First-principles data

- RhAl in No. 166: DFT-PBEsol average volume per atom 13 Å³/atom